DFT results

Crystal  System  Theory  Remark  Energy of the transition state relative to the neutral passivated site alone and H2O in the gas [eV]
a Si dangling bond (backed by one Ge, one O and one Si) near the interface of HfO2/SiO2 on Si0.5Ge0.5(001) strained to Si  0.4 Å into the Si0.5Ge0.5 from interface 4, the lower (001) face of Si0.5Ge0.5 against SiO2, total charge 0, reaction: Si-H + H2O → Si-OH + H2  HISS  one path at one site in one model; not checked against measurements  1.29
•Si≡O3 defect near the SiO2/Si(001) interface  3.1 Å into the amorphous SiO2 from interface 1, total charge 0, reaction: Si-Cl + H2O → Si-OH + HCl  r2SCAN+rVV10  one path at one site in one model; the top is that of the reactants' approach, before the bond breaks; not checked against measurements  0.34